{"formula": "tetragonal FrCsAt2", "sg": "P4/mmm, #123", "xc": "r²SCAN+D3(BJ)-ATM", "ω_max(Γ) of the simulation cell [cm^-1]": 56.98, "enthalpy of mixing ΔH_mix from the Pm-3m end members FrAt and CsAt [meV/atom]": 0.827}
{"formula": "trigonal Hf2SnO6", "sg": "P-31m, #162", "xc": "PBEsol", "ω_max(Γ) of the simulation cell [cm^-1]": 700.5}
{"formula": "Sc4Se5S", "sg": "Fdd2", "xc": "PBEsol", "ω_max(Γ) of the simulation cell [cm^-1]": 302.7, "enthalpy of mixing ΔH_mix from the Fddd end members Sc2S3 and Sc2Se3 [meV/atom]": 2.271, "direction-averaged hole mass m_h (harmonic mean) [mₑ]": 0.309}
{"formula": "Zr2Ge", "sg": "I4/mcm", "xc": "MACE-MPA-0 (machine-learned potential)", "ω_max(Γ) of the simulation cell [cm^-1]": 204.0}
{"formula": "hexagonal Cs6AgAuO2", "sg": "P-6m2, #187", "xc": "r2SCAN", "ω_max(Γ) of the simulation cell [cm^-1]": 317.8, "enthalpy of mixing ΔH_mix from the P63/mmc end members Cs3AuO and Cs3AgO [meV/atom]": 1.452}
{"formula": "orthorhombic TiTe", "sg": "Pnma, #62", "xc": "MACE-MPA-0 (machine-learned potential)", "ω_max(Γ) of the simulation cell [cm^-1]": 208.8}
{"formula": "Rb2BaSnI6", "sg": "R3", "xc": "r2SCAN", "ω_max(Γ) of the simulation cell [cm^-1]": 104.8}
{"formula": "monoclinic RhCu4", "sg": "C2/m, #12", "xc": "PET-OMat-S (machine-learned potential)", "ω_max(Γ) of the simulation cell [cm^-1]": 254.8}
{"formula": "orthorhombic Mg2ZnO3", "sg": "Cmc21, #36", "xc": "PBEsol", "ω_max(Γ) of the simulation cell [cm^-1]": 552.9, "enthalpy of mixing ΔH_mix from the P63mc end members ZnO and MgO [meV/atom]": -6.297}
{"formula": "chalcopyrite BeGeAs2", "xc": "PET-OMat-S (machine-learned potential)", "ω_max(Γ) of the simulation cell [cm^-1]": 542.5}
{"formula": "monoclinic Li4Sr3SnGeN6", "sg": "Cm, #8", "xc": "HSE06", "ω_max(Γ) of the simulation cell [cm^-1]": 746.9}
{"formula": "monoclinic KNaH4N2", "sg": "Pm, #6", "xc": "r²SCAN+D4", "ω_max(Γ) of the simulation cell [cm^-1]": 3464}
{"formula": "orthorhombic YMnNiGe2", "sg": "F222, #22", "xc": "HSE06", "remark": "doubtful", "ω_max(Γ) of the simulation cell [cm^-1]": 293.1}
{"formula": "triclinic V2AlZn2", "sg": "P1, #1", "xc": "PET-OMat-S (machine-learned potential)", "ω_max(Γ) of the simulation cell [cm^-1]": 318.8}
{"formula": "monoclinic ZnCd3S2Se2", "sg": "Cm, #8", "xc": "Stillinger-Weber (force field)", "ω_max(Γ) of the simulation cell [cm^-1]": 409.1, "enthalpy of mixing ΔH_mix from the Cm end members Cd2SSe and Zn2SSe [meV/atom]": 15.42}
{"formula": "Nb8Ni3Ru", "sg": "C2/m", "xc": "r2SCAN", "remark": "doubtful: the cells may differ in a second way, such as a distortion that only some of them made, so their differences needn't come from the stated change", "ω_max(Γ) of the simulation cell [cm^-1]": 259.0}
{"formula": "monoclinic CdSnBr4", "sg": "C2/m, #12", "xc": "rVV10", "ω_max(Γ) of the simulation cell [cm^-1]": 157.2}
{"formula": "monoclinic In2Ga2AsSb2P", "sg": "Pm, #6", "xc": "SOGGA", "ω_max(Γ) of the simulation cell [cm^-1]": 310.2, "enthalpy of mixing ΔH_mix from the Pm end members In2Ga2AsSb3 and In2Ga2AsP3 [meV/atom]": 31.53}
{"formula": "2H-Si0.5Ge0.5", "xc": "r2SCAN", "ω_max(Γ) of the simulation cell [cm^-1]": 412.2, "ΔE_mix vs. P63/mmc Si and P63/mmc Ge [meV/atom]": 12.82}
{"formula": "MgTe", "sg": "F-43m", "xc": "WC", "ω_max(Γ) of the simulation cell [cm^-1]": 293.6}
{"formula": "monoclinic ordered Ge0.5Sn0.5Se", "sg": "C2/m, #12", "xc": "rev-vdW-DF2", "remark": "doubtful: differences from other cells or methods may come from unequal k-meshes, smearings or other settings", "ω_max(Γ) of the simulation cell [cm^-1]": 148.7}
{"formula": "monoclinic Li2Tl2SSe3", "sg": "C2, #5", "xc": "HSE06", "ω_max(Γ) of the simulation cell [cm^-1]": 357.2}
{"formula": "orthorhombic Zr6Ta3Ir2Rh", "sg": "Cmmm, #65", "xc": "PET-MAD-S 1.6 (machine-learned potential)", "ω_max(Γ) of the simulation cell [cm^-1]": 214.1, "enthalpy of mixing ΔH_mix from the P4/mmm end members Zr2TaRh and Zr2TaIr [meV/atom]": -4.489}
{"formula": "monoclinic ordered Ba0.125Sr0.875Sn2", "sg": "Pm, #6", "xc": "PBEsol", "ω_max(Γ) of the simulation cell [cm^-1]": 172.8, "enthalpy of mixing ΔH_mix from the Pnma end members BaSn2 and SrSn2 [meV/atom]": 5.767}